Simulation summary

With LDA, we obtain for Fe1 Ni9 Pt2 (space group P4/mmm) (ε_[001] = +2%, uniaxial) a density of states within about 0.4 eV of the Fermi energy of 1.404 states/eV per atom, a spin polarisation near the Fermi level of -46.45 % and a largest local magnetic moment (spin contribution) of 2.812 Bohr magnetons.
With HSE06@PBE, we obtain for As1 Ga3 P2 (space group P3m1) (at p = 8 GPa) a calculated E_g of 1.85 eV.